First-principles data

## AsGa$_3$Hg$_3$Sb$_2$Te$_3$ (space group Cm, no. 8)
MACE-MPA-0 (machine-learned potential) results
isotropic shear modulus μ (Hill approximation): 17.62 GPa
Young's modulus (Voigt–Reuss–Hill average): 46.09 GPa
highest Γ-point phonon frequency of the simulation cell: 201.2 cm-1
excess enthalpy over a mechanical mixture of R3m HgGaSbTe and R3m HgGaAsTe: 0.223 meV atom⁻¹
Poisson's ratio (Hill): 0.308
longitudinal sound velocity v$_l$ (polycrystalline): 3.123 km/s

## aluminum nitride (space group P4$_2$/mnm, no. 136)
r2SCAN meta-GGA results
isotropic shear modulus μ (Hill approximation): 108.2 GPa
Young's modulus (Voigt–Reuss–Hill average): 275.0 GPa
C$_{11}$: 284.1 GPa
C$_{12}$: 152.4 GPa
C$_{13}$: 129.2 GPa
experimental value: AlN (P63mc): shear modulus = 137 GPa (ceramic, 298 K, hot-pressed), Young's modulus = 310 GPa (ceramic, 99.8% pure)

## IrRu$_7$ intermetallic (space group Fm$\bar{3}$m, no. 225)
PET-MAD-S 1.6 (machine-learned potential) results
isotropic shear modulus μ (Hill approximation): 161.1 GPa
Young's modulus (Voigt–Reuss–Hill average): 400.7 GPa
C$_{11}$: 399.6 GPa
C$_{12}$: 191.2 GPa
C$_{44}$: 215.8 GPa
Poisson's ratio (Hill): 0.244

## Ti$_3$Mo intermetallic (space group Amm2, no. 38)
PET-OMat-S (machine-learned potential) results
isotropic shear modulus μ (Hill approximation): 40.53 GPa
Young's modulus (Voigt–Reuss–Hill average): 109.9 GPa
Poisson's ratio (Hill): 0.356
longitudinal sound velocity v$_l$ (polycrystalline): 5.515 km/s
speed of sound (shear waves, polycrystal): 2.611 km/s
Θ$_D$ (elastic): 342.0 K
experimental value: Ti0.75Mo0.25 (alloy, bcc (β), Im-3m): Debye temperature = 320 K (calorimetric, low-temperature specific heat)

## barium hafnium tin oxide (Ba$_3$Hf$_2$SnO$_9$) (space group P$\bar{3}$m1, no. 164)
DFT (PBEsol) results
isotropic shear modulus μ (Hill approximation): 100.6 GPa
Young's modulus (Voigt–Reuss–Hill average): 250.7 GPa
C$_{11}$: 295.2 GPa
C$_{12}$: 95.54 GPa
C$_{13}$: 102.2 GPa

## ordered ZnSe$_{0.4}$Te$_{0.6}$ (space group I$\bar{4}$m2, no. 119)
PET-OMAD-S (machine-learned potential) results
isotropic shear modulus μ (Hill approximation): 25.46 GPa
Young's modulus (Voigt–Reuss–Hill average): 66.03 GPa
C$_{11}$: 96.13 GPa
C$_{12}$: 24.98 GPa
C$_{13}$: 43.16 GPa
C$_{33}$: 72.50 GPa

## SrMg$_5$Pd$_2$ intermetallic (space group Immm, no. 71)
SevenNet-0 (machine-learned potential) results
isotropic shear modulus μ (Hill approximation): 17.24 GPa
Young's modulus (Voigt–Reuss–Hill average): 45.96 GPa
Poisson's ratio (Hill): 0.333
longitudinal sound velocity v$_l$ (polycrystalline): 4.259 km/s
speed of sound (shear waves, polycrystal): 2.132 km/s
Θ$_D$ (elastic): 250.1 K

## potassium gold hydride (K$_2$AuH$_5$) (space group I4mm, no. 107)
PET-OMat-S (machine-learned potential) results
isotropic shear modulus μ (Hill approximation): 7.01 GPa
Young's modulus (Voigt–Reuss–Hill average): 17.84 GPa
C$_{11}$: 22.88 GPa
C$_{12}$: 8.02 GPa
C$_{13}$: 8.65 GPa
C$_{33}$: 21.77 GPa

## LiYAuGa intermetallic (space group F$\bar{4}$3m, no. 216)
MACE-MPA-0 (machine-learned potential) results
isotropic shear modulus μ (Hill approximation): 25.40 GPa
Young's modulus (Voigt–Reuss–Hill average): 69.14 GPa
C$_{11}$: 109.1 GPa
C$_{12}$: 69.83 GPa
C$_{44}$: 30.16 GPa
Poisson's ratio (Hill): 0.361

## Cl$_2$K$_4$O (space group I4/mmm, no. 139)
N12 results
isotropic shear modulus μ (Hill approximation): 10.31 GPa
Young's modulus (Voigt–Reuss–Hill average): 25.67 GPa
C$_{11}$: 38.94 GPa
C$_{12}$: 4.27 GPa
C$_{13}$: 7.98 GPa

## SrCa2NAs (space group P4/mmm)
DFT (PBEsol) results
isotropic shear modulus μ (Hill approximation): 50.08 GPa
Young's modulus (Voigt–Reuss–Hill average): 117.7 GPa
C$_{11}$: 140.8 GPa
C$_{12}$: 28.28 GPa
C$_{13}$: 17.08 GPa

## AlRhF6 (space group R-3)
PET-MAD-S 1.6+D3(BJ) (machine-learned potential) results
isotropic shear modulus μ (Hill approximation): 50.29 GPa
Young's modulus (Voigt–Reuss–Hill average): 116.5 GPa
C$_{11}$: 111.9 GPa
C$_{12}$: -4.47 GPa
C$_{13}$: 47.14 GPa
C$_{33}$: 138.1 GPa

## ordered MgSn$_2$TeS$_{0.5}$Se$_{1.5}$ (space group Cm, no. 8)
DFT (PBEsol) results
isotropic shear modulus μ (Hill approximation): 24.93 GPa
Young's modulus (Voigt–Reuss–Hill average): 64.36 GPa
Poisson's ratio (Hill): 0.291
longitudinal sound velocity v$_l$ (polycrystalline): 3.876 km/s
speed of sound (shear waves, polycrystal): 2.104 km/s
Θ$_D$ (elastic): 236.7 K

## rubidium magnesium gold telluride (RbMgAuTe$_2$) (space group Cmme, no. 67)
DFT (PBEsol) results
isotropic shear modulus μ (Hill approximation): 6.20 GPa
Young's modulus (Voigt–Reuss–Hill average): 16.67 GPa
Poisson's ratio (Hill): 0.345
longitudinal sound velocity v$_l$ (polycrystalline): 2.146 km/s
speed of sound (shear waves, polycrystal): 1.045 km/s

## NbRhPb intermetallic (space group F$\bar{4}$3m, no. 216)
SevenNet-l3i5+D3(BJ) (machine-learned potential) results
isotropic shear modulus μ (Hill approximation): 9.22 GPa
Young's modulus (Voigt–Reuss–Hill average): 27.07 GPa
C$_{11}$: 178.9 GPa
C$_{12}$: 115.6 GPa
C$_{44}$: 2.66 GPa
Poisson's ratio (Hill): 0.467

## ZrPd$_5$ intermetallic (space group Cmmm, no. 65)
EAM (force field) results
isotropic shear modulus μ (Hill approximation): 30.32 GPa
Young's modulus (Voigt–Reuss–Hill average): 85.14 GPa
Poisson's ratio (Hill): 0.404
longitudinal sound velocity v$_l$ (polycrystalline): 4.217 km/s
speed of sound (shear waves, polycrystal): 1.691 km/s
Θ$_D$ (elastic): 225.0 K